When Mo1 S1 Se5 Sn1 W1 (Cm) is calculated with LDA (remark: doubtful: it includes the strain energy of another functional's geometry), the mixing energy relative to SnWMoS₆ and SnWMoSe₆ in the Cm structure is -7.953 meV/atom.